Calculated properties

Crystal  Space group  Case  Functional  Remark  Result
amorphous In-Ga-Zn oxide (In:Ga:Zn = 1:3:2)  -  In atom (bonded to 6 O; 3.65 Å from the defect) at an O vacancy (charge 0; the missing O was bonded to 2 Ga and 1 Zn; nearest metals Ga at 1.5 Å, Ga at 1.5 Å, Zn at 2.0 Å, Ga at 2.9 Å and Zn at 3.5 Å)  LAK on r2SCAN geometries  such values missed their lab check, which had only other elements; a learned potential made the glass  C_Q (e²qQ/h) of ¹¹⁵In 114 MHz
subsurface interstitial F under the N-terminated ε-TaN(10-11) surface  -  1.2 F atoms/nm², most stable site up to 2.15 Å deep  rev-vdW-DF2  metastable, as a structure with a displaced host atom lies lower  Δz of F from the topmost clean-surface atoms (positive outward) -2.64 Å; distance from the fluorine atom to its nearest tantalum neighbor 2.09 Å; distance from the fluorine atom to its nearest nitrogen neighbor 2.31 Å; net Bader charge of F -0.76 e
4H-SiC  P63mc  Al on Si's site next to Mg on Si's site, 4H polytype, charge -1, spin 1, on the hexagonal site of Si and the quasi-cubic site of Si, about Cs symmetry, nucleus: Al with 4 C at 1.96 to 1.99 Å, part of the defect, 1.96 Å from the atom with the most spin  r2SCAN on HSE06 geometries  -  ²⁷Al quadrupolar coupling constant 4.53 MHz; Voronoi spin population of the atom 0.009 electrons
amorphous InZnO_x (In/Zn = 1/3)  -  Zn atom (bonded to 4 O; 3.87 Å from the defect) at an O vacancy with one H 2.4 Å away (charge -1; as H on metal; the missing O was bonded to 1 In and 3 Zn; the metals nearest to the vacant site are In at 1.7 Å, Zn at 1.8 Å, Zn at 2.0 Å, Zn at 2.3 Å and In at 3.3 Å)  LAK on r2SCAN geometries  such values missed their lab check; a learned potential made the glass; it may ionize in a larger cell; metals trap two of the electrons, and in HSE06 such forms are almost never as stable as charge +1  C_Q (e²qQ/h) of ⁶⁷Zn 15.4 MHz
amorphous InGaO_x (In/Ga = 1/1)  -  O atom (bonded to 3 In at 2.07 to 2.29 Å), quenched, defect-free, sample ID 5  r2SCAN with semicore states  such values missed their lab check; a learned potential made the glass  ¹⁷O NMR quadrupolar coupling parameter C_Q 3.80 MHz
cubic La2O3  -  Ar_i defect  HSE06  the carriers may be the host's own; a lower state may be missing; r2SCAN misplaces the host's 4f levels; the host's gap may be too narrow; this method missed its lab check  acceptor level (−/0) above Ev 4.55 eV; acceptor level (−/0) below Ec 0.40 eV
reaction of SiH(CH3)3 with HBr to form SiBr(CH3)3 and H2 in the gas phase  -  -  CCSD(T)//ωB97X-D3(BJ)  the same calculation in ωB97M-V missed its lab check on activation energies; its basis overbinds saddles with such heavy atoms, so the barrier is probably too low  enthalpic barrier at 298 K from infinitely separated reactants along the singlet reaction path 125.3 kJ/mol
amorphous InGaZnO_x (In/Ga/Zn molar ratio 5/1/3)  -  O atom (bonded to 3 In and 1 Zn; 3.87 Å from the defect) at an O vacancy (charge +2; the missing O was bonded to 3 In and 1 Zn; nearest metals Zn at 2.1 Å, In at 2.5 Å, In at 2.6 Å, In at 2.8 Å and Zn at 3.1 Å)  HSE06 on r2SCAN geometries  such values missed their lab check; a learned potential made the glass; includes a lasting rearrangement of the glass  ¹⁷O NMR quadrupolar coupling parameter C_Q 1.26 MHz
In1 P1  -  V_P-S_P associate, charge +1, spin 1/2, about C1 symmetry, nucleus: In with 3 P at 2.56 to 2.62 Å and 1 In at 3.23 Å, 4.08 Å from the atom with the most spin  PBEsol on HSE06 geometries  this charge is never the stable one  Voronoi spin population of the atom 0.108 electrons
perovskite-type CaTiO3 in which barium replaces 2 of the calcium atoms and zirconium replaces 2 of the titanium atoms in 8 formula units  -  one quasi-random supercell, relaxed to zero stress, SG Cc  r2SCAN+rVV10  not checked against measurements  effective CN of Ca atoms 7.6; greatest distance of any Ca atom from its ideal site 0.50 Å; average bond length dav of Ti 1.933 Å; minimum bond length around Ti 1.806 Å; effective CN of Ti atoms 5.2; greatest distance of any Ti atom from its ideal site 0.23 Å
free-standing (101) slab of polar orthorhombic (Pca21) HfO2 with 8 cation layers  -  Ps along c, 2 × (F⁻ adsorbed on the + face, F replacing O on the − face) per cell of area 36 Å²  r2SCAN+rVV10  not checked against measurements; it may have no barrier to the lower form; only metastable  E_vac at the face with positive polarisation charge referenced to E_vac at the face with negative polarisation charge 0.52 eV
AlH(CH3)2* → AlH(CH3)* + CH3* step on a mixed Al/Ni-terminated NiAl(110) slab carrying 1.2 co-adsorbed iPr-amd per nm²  -  1.64 nm² cell, iPr-amd: N,N'-diisopropylacetamidinate  optB88-vdW//rev-vdW-DF2  the same calculation in rev-vdW-DF2 missed its lab check on clean surfaces' barriers; the clean surface's cell may differ in width  ETS(covered) − ETS(clean), both relative to the gas phase 0.03 eV
clean Pt(111)  -  ordered monolayer of the amine C6H7N (R-NH2 → RNH2*, R = phenyl), grafting density 5 molecules/nm², 2 per simulation cell  rev-vdW-DF2  this kind of calculation missed its lab check; such tilts were far too large; not every molecule is bonded to the surface  average chain tilt angle with respect to the surface normal 42.5 deg
perovskite-type BaTiO3 in which yttrium replaces 1 of the titanium atoms and fluorine replaces 1 of the oxygen atoms in 8 formula units  -  minimum-energy configuration among those sampled, fully optimized, P1 symmetry, a ≤ b ≤ c in pseudocubic notation, monodomain, clamped-cell response at 0 K  r2SCAN+rVV10 with PBEsol's Born charges and ε∞  this method missed its lab check; the cell is polar, so this may be a frozen ferroelectric's response  effective dielectric constant along the a axis over a ±1 MV/cm field range 37.1; ΔPa at E = 1 MV/cm (softer polarity) 3.58 μC/cm²; stored energy density ∫E dP from 0 to 1 MV/cm along a, in the softer sense 1.90 J/cm³
transition state in the aqueous cleavage of the Si-H bond of SiH3-H by HF with H3O⁺  -  3 further explicit waters, etchant at 1 mol/L, its parts already together, direct path with no adduct; at this point: Si-F forms, Si-H breaks and 3 H transfers  B3LYP-D4/C-PCM  -  Si–H distance to the leaving group 1.655 Å; magnitude of the imaginary frequency ν‡ 247 cm-1; forming Si–F bond distance 1.800 Å; ∠(forming bond, bond to LG) 179 deg
charge-compensated Gd-doped tetragonal HfO2 (P42/nmc) with Gd on 12.5% of cation sites and vacancies on 3.12% of O sites  -  in-plane cell vectors of the polar phase's (111) plane scaled by 0% biaxial strain, own orientation of lowest energy, one special quasi-random Hf28Gd4O62 cell  r2SCAN+rVV10  the tetragonal cell is distorted, and is tetragonal only on average  mean Z* of Gd 4.02 e; mean Z* of Hf 5.21 e; mean Z* of O -2.61 e